Calculated properties

When an atomically thin sheet of WReSe₄ is calculated with DFT (LDA), the average nearest-neighbor distance is 2.488 angstrom, the height difference Δz between the highest and lowest atoms is 3.581 angstrom, the lattice parameter a is 3.169 angstrom, the unit-cell edge length b is 5.633 angstrom and the mean distance d_avg of the 6 nearest atoms from the Re site is 2.494 angstrom.
We ran DFT (PBEsol) on ordered Ga₀.₅Al₀.₅As (P4̄m2, #115) (fixed GaAlP₂ cell) and found that its average nearest-neighbor distance is 2.361 angstrom and its mean distance d_avg of the 4 nearest atoms from the As site is 2.362 angstrom.
We ran DFT (PBEsol) on AgInPI (R3m, #160) (fixed NaInPI cell) and found that its average nearest-neighbor distance is 2.812 angstrom.
We ran DFT (PBEsol) on SnSi₂O₆ (C2, #5) (+3.6% [001]/[010] shear strain) and found that its average nearest-neighbor distance is 1.662 angstrom, its shortest Si nearest-neighbour distance is 1.622 angstrom and its maximum distance from Si to its first-shell neighbors is 1.640 angstrom.
When orthorhombic lithium manganese(III) oxide (+1.5% biaxial strain parallel to (010), zero out-of-plane strain) is calculated with DFT (r2SCAN), the average nearest-neighbor distance is 1.965 angstrom, the shortest O nearest-neighbour distance is 1.914 angstrom and the maximum distance from O to its first-shell neighbors is 2.288 angstrom.
When MgGeSi2O7 (C2) (on the lattice of MgSnSi2O7) is calculated with DFT (PBE), the average nearest-neighbor distance is 1.733 angstrom and the mean distance d_avg of the 6 nearest atoms from the Ge site is 1.993 angstrom.
We ran DFT (PBEsol) on an atomically thin sheet of Sn₃PbS₂Se₂ (under an in-plane biaxial strain of +4.5%) and found that its average nearest-neighbor distance is 2.634 angstrom, its height difference Δz between the highest and lowest atoms is 2.760 angstrom, its shortest Pb nearest-neighbour distance is 2.634 angstrom and its maximum distance from Pb to its first-shell neighbors is 3.247 angstrom.
We ran DFT (PBEsol) on Ag₄S₃ (R3̄m, #166) (fixed Ag₄Se₃ cell) and found that its average nearest-neighbor distance is 2.639 angstrom and its mean radius of the first coordination shell around the sulfur site is 2.723 angstrom.
When BiAlO3 (R3m) (on the lattice of BiScO3) is calculated with DFT (PBEsol), the average nearest-neighbor distance is 1.933 angstrom and the mean distance d_avg of the 6 nearest atoms from the Al site is 2.123 angstrom.
We ran DFT (PBEsol) on WMo₂Si₆ (C222, #21) (+2% strain along the [100] axis, no transverse cell relaxation) and found that its average nearest-neighbor distance is 2.555 angstrom, its shortest Si nearest-neighbour distance is 2.542 angstrom and its maximum distance from Si to its first-shell neighbors is 2.712 angstrom.
When RuSi₂ (Fm3̄m, #225) (fixed CoSi₂ cell) is calculated with DFT (PBEsol), the average nearest-neighbor distance is 2.306 angstrom and the mean distance d_avg of the 8 nearest atoms from the Ru site is 2.306 angstrom.
When LaHf₂TaO₈ (I4̄, #82) (fixed LuHf₂TaO₈ cell) is calculated with DFT (r2SCAN), the average nearest-neighbor distance is 1.989 angstrom and the mean distance d_avg of the 8 nearest atoms from the La site is 2.367 angstrom.
When Pd8Ge3Si (Pmm2) (on the lattice of Ni8Ge3Si) is calculated with DFT (r2SCAN), the average nearest-neighbor distance is 2.349 angstrom and the mean radius of the first coordination shell around the palladium site is 2.550 angstrom.
When RuAl (Pm-3m) (on the lattice of NiAl) is calculated with DFT (PBEsol), the average nearest-neighbor distance is 2.478 angstrom and the mean distance d_avg of the 8 nearest atoms from the Ru site is 2.478 angstrom.
When RuNiGe₄ (R3̄m, #166) (fixed RuNiSi₄ cell) is calculated with DFT (PBEsol), the average nearest-neighbor distance is 2.353 angstrom and the mean distance d_avg of the 10 nearest atoms from the Ge site is 2.611 angstrom.
When Sn₃SSe₂ (Cmmm, #65) (+3.6% [100]/[001] shear strain) is calculated with DFT (PBEsol), the average nearest-neighbor distance is 2.919 angstrom, the shortest Se nearest-neighbour distance is 2.938 angstrom and the maximum distance from Se to its first-shell neighbors is 3.024 angstrom.